Computed values

the reaction Al(acac)Cl* → Al(acac)* + Cl* on Al/Sc-terminated Al3Sc(111), acac: acetylacetonate by r²SCAN+rVV10//rev-vdW-DF2 (remark: the same calculation in rev-vdW-DF2 missed its lab check; an earlier saddle may be higher) => activation barrier from the adsorbed reactant 0.45 eV
W in place of one Al atom in the top plane of the Al/Ir-terminated IrAl(110) surface by rev-vdW-DF2 (remark: this method missed its lab check on pure metals) => substitution energy (W taken from solid W, Al returned to solid Al) 2.42 eV, segregation energy (from the like site 4.4 Å deep, negative if this site is favored) -0.84 eV
gas-phase dissociative electron attachment e⁻ + Hf(MeCp)2Me(OMe) → Hf(MeCp)2(OMe) + CH3⁻ by ωB97M-V//ωB97X-D3(BJ) (remark: not checked against measurements) => thermochemical threshold energy at 0 K 2.81 eV
AlN(10-10) passivated with one NH2 group on every outermost Al and one H atom on every outermost N, band of the bend of NH bonded to three Al (the lower in wavenumber of 2 such; 2 modes per cell) at the reacting site before the step N-H* + HfCl4 → N-HfCl3* + HCl, cell area 0.9 nm² by HSE06-D3(BJ) => harmonic wavenumber (intensity-weighted mean) 951 cm-1
B2 AlRu (space group #221), Ru-site vacancy by GGA-PBEsol (remark: not checked against measurements) => relaxation volume -1.9 Å³, slope of the formation energy with tensile biaxial strain in the (001) plane 27 meV/%, slope of the formation energy with tensile strain under uniaxial stress along [100] 9 meV/%
N_O defect in a-Ga-Zn-O (Ga/Zn = 2/1), on a threefold-coordinated O site with Ga neighbors at 1.85, 1.90 and 1.90 Å in the pristine host by r2SCAN meta-GGA (remark: a learned potential made the glass; not checked against measurements, and a related check on crystals missed; a single hole may be bound too weakly; one site in one model) => transition level below conduction band (+1/0) 1.18 eV, transition level below conduction band (0/-1) 1.38 eV, transition level above valence band (+1/0) 0.85 eV, transition level above valence band (0/-1) 0.66 eV
borophosphosilicate glass with three B and two P to 14 Si (modelled as Si28B6P4O75), one HF molecule, at one cell's bottleneck, centred 2.22 Å from the nearest atom of the undisturbed glass, closest contact H to O 2.35 Å, at the transition state by r²SCAN+rVV10 (remark: the glass is a bond-switching model; for the intact gas, which may also react with the glass) => harmonic wavenumber of the guest with the glass held still (highest mode) 3980 cm-1, harmonic wavenumber of the guest with the glass held still (2nd highest mode) 380 cm-1, harmonic wavenumber of the guest with the glass held still (3rd highest mode) 180 cm-1, harmonic wavenumber of the guest with the glass held still (4th highest mode) 120 cm-1, harmonic wavenumber of the guest with the glass held still (5th highest mode) 70 cm-1
pristine Pd(111) surface, etch step HF(g) → F (on 3 Pd) + H (on 3 Pd) (HF breaking its H-F bond), 1.05 nm² surface cell by r²SCAN+rVV10 (remark: r2SCAN+rVV10's magnetism here may be an artefact) => zero-point correction to the activation barrier (from the adsorbed state) -0.14 eV, zero-point correction to the transition-state energy (relative to the separated reactants) -0.13 eV, zero-point correction to the adsorption energy before reaction 0.01 eV, zero-point correction to the reaction energy (from the separated reactants to the product) -0.05 eV
a-SiO2 with 4.1 surface OH sites per nm², etch step (*O)3SiF + H2S(g) → (*O)2SiF(SH) + *OH (H2S breaking the Si-O back bond), 1.45 nm² slab cell, reaction at the Si with starting bonds of 1.58 Å to F and 1.60, 1.61 and 1.63 Å to O, of which the 1.63 Å one is cleaved by transition-state theory on rev-vdW-DF2//r²SCAN+rVV10 (remark: r2SCAN+rVV10 missed its lab check on barriers; one patch of a glass that a learned potential made; one site of one small amorphous model; the reference surface relaxed to a lower form; the surface is metastable, as it has a lower form) => log10 of the rate of crossing the barrier in s⁻¹ (from the gas at 1 Torr, per free site, 25 °C) -21.6, log10 of the rate of crossing the barrier in s⁻¹ (from the gas at 1 Torr, per free site, 250 °C) -11.5, log10 of the rate of crossing the barrier in s⁻¹ (from the gas at 1 Torr, per free site, 600 °C) -6.0, log10 of the rate constant of crossing the barrier in s⁻¹ (from the adsorbed state, 25 °C) -17.6, log10 of the rate constant of crossing the barrier in s⁻¹ (from the adsorbed state, 250 °C) -5.1, log10 of the rate constant of crossing the barrier in s⁻¹ (from the adsorbed state, 600 °C) 1.6
diamond cubic Si (space group Fd-3m), Pt on Si's site next to interstitial O, charge -1, spin 1/2, about Cs symmetry, nucleus: Si with 1 Pt at 2.34 Å and 3 Si at 2.34 to 2.36 Å, 2.34 Å from the atom with the most spin, mean of 2 alike by PBEsol on HSE06 geometries (remark: not a gapped ground state in this method; sensitive to the k-mesh) => net spin on the atom (in its Voronoi cell) 0.075 electrons
step SiH4* + Cl* → SiH3* + HCl* on Mo(110) with a preadsorbed Cl coverage of 5.3 nm⁻², surface cell area 1.12 nm² by r²SCAN+rVV10//rev-vdW-DF2 (remark: not checked against measurements; the layer rearranges into a higher form than its reference, and a lower one may exist; it may split as it lands; an adsorbed state may be short-lived) => reaction energy (each species adsorbed separately) 1.52 eV
SiF* + * → F* + Si* on Rh(111), with * a surface site by RPBE//rev-vdW-DF2 (remark: not checked against measurements) => reaction energy (each species adsorbed separately) 1.98 eV